{"compound": "HfZr2Ti2N5", "space_group": "C2/m", "system": "neutral Ti vacancy, 30-atom host supercell, chemical potentials taken from the elemental phases", "method": "r²SCAN", "formation energy [eV]": 2.2}
{"compound": "NaPt3B", "space_group": "P6/mmm", "system": "neutral interstitial H atom, 30-atom host supercell, chemical potentials taken from the elemental phases", "method": "r2SCAN+D3(BJ)-ATM", "formation energy [eV]": 0.2}
{"compound": "Pd6AlBBi", "space_group": "P-6", "system": "neutral Pd vacancy (8-fold site), 27-atom host supercell, chemical potentials taken from the elemental phases", "method": "PBEsol", "formation energy [eV]": 1.0}
{"compound": "Nb2W2Se5Te3", "space_group": "P3m1", "system": "neutral Nb-on-W antisite (site 2 of 2), 36-atom cell, from the pure elements", "method": "rev-vdW-DF2", "formation energy [eV]": -1.0}